Simulation summary

Compound & Symmetry & Method & Linear dichroism of the N K edge [Mb] & Depth of the N K edge's first peak under the conduction band by the Bethe-Salpeter equation [eV] \\
\hline
CsNO$_{3}$ & Pmmn & BSE on r2SCAN & 21.11 & 6.7 \\
Sr2NCl & R-3m & BSE on r2SCAN & 1.72 & -1.1 \\
Si$_{2}$ON$_{2}$ & Cmc2$_{1}$ & BSE on r2SCAN & 2.92 & 0.0 \\